DFT results

GeSi2 (space group Fmmm, #69), neutral Ge vacancy (next to 2 Ge and 2 Si), Si-rich environment, 60 atoms per supercell by r²SCAN => formation energy 3.3 eV
TaNbSi3C5 (space group P3m1), neutral Li interstitial, 40-atom cell, from the pure elements by OFR2 (remark: doubtful: it includes the strain energy of another functional's geometry) => formation energy 0.7 eV
ordered In0.75Al0.25As0.75Sb0.25 (space group Pm, #6), neutral In on the Sb site, 32-site supercell, all Δμ = 0 relative to the elemental phases by MACE-MPA-0 (machine-learned potential) => formation energy 1.1 eV
Cd5MgTe6 (space group P2, #3), neutral Cd on the Te site (next to 4 Cd), 24-site supercell, all Δμ = 0 relative to the elemental phases by MS-PBEl (remark: doubtful: it includes the strain energy of another functional's geometry) => formation energy 2.8 eV
Ti2MnTe6 (space group P-3m1), neutral Mn interstitial, 36-atom cell, from the pure elements by BEEF-vdW (remark: doubtful: it includes the strain energy of another functional's geometry) => formation energy 0.1 eV
Mg14GaSn (space group P4/mmm), neutral O interstitial, 32-atom cell, from the pure elements by SevenNet-l3i5 (machine-learned potential) => formation energy -4.4 eV
Cu3PdLa2 (space group Fmmm, #69), neutral Pd on the La site (next to 8 Cu and 4 Pd), 36-site supercell, all Δμ = 0 relative to the elemental phases by r²SCAN (remark: doubtful) => formation energy 2.2 eV
ordered Cd0.875Zn0.125S0.625Se0.375 (space group P3m1, #156), neutral Cd vacancy (site 3 of 7), 48-site supercell, all Δμ = 0 relative to the elemental phases by AM05 (remark: doubtful: it includes the strain energy of another functional's geometry) => formation energy 4.0 eV
VTiW2O8 (space group Imm2, #44), neutral W vacancy (site 1 of 2), 36-site supercell, all Δμ = 0 relative to the elemental phases by r2SCAN+D3(BJ) (remark: doubtful: it includes the strain energy of another functional's geometry) => formation energy 0.2 eV
IrZr6Sb2 (space group P31m, #157), neutral Sb on the Zr site (14-fold site), 27-site supercell, all Δμ = 0 relative to the elemental phases by r²SCAN => formation energy 0.9 eV
ordered GaSe0.375S0.625 (space group P1, #1), neutral Ga vacancy (site 1 of 8), 32-site supercell, all Δμ = 0 relative to the elemental phases by r2SCAN+D3(BJ) => formation energy 3.6 eV
Ir2CaSiGe (space group P4/nmm, #129), neutral Ge on the Si site, 30-site supercell, all Δμ = 0 relative to the elemental phases by HSE (remark: doubtful: it includes the strain energy of another functional's geometry) => formation energy 0.7 eV
Cd2OS (space group P3m1, #156), neutral native Cd interstitial, 36-site supercell, all Δμ = 0 relative to the elemental phases by r²SCAN (remark: doubtful) => formation energy 1.1 eV
ReW2NbSe8 (space group Imm2, #44), neutral W on the Se site (site 1 of 4), 24-site supercell, all Δμ = 0 relative to the elemental phases by rVV10 => formation energy 5.5 eV
Ga4Ru4Ba3 (space group I-42m, #121), neutral native Ga interstitial, 33-site supercell, all Δμ = 0 relative to the elemental phases by GGA-PBEsol (remark: doubtful) => formation energy 1.1 eV
MnKSbI6 (space group P312, #149), neutral I vacancy, 27-site supercell, all Δμ = 0 relative to the elemental phases by GGA-PBEsol => formation energy 2.1 eV